First-principles data

rhombohedral BiAlO3 (R3c), -1.2% uniaxial strain along [11-20]
functional: HSE06
average volume per atom: 11.1 Å^3/atom